CuInSn [R-3m, rhombohedral] | HSE12 (remark: doubtful: it includes the strain energy of another functional's geometry) | energy relative to the F-43m structure: 7.07 meV/atom
AgAuSn [I4mm, tetragonal] | DFT-LDA (remark: doubtful: it includes the strain energy of another functional's geometry) | energy relative to the F-43m structure: -1.87 meV/atom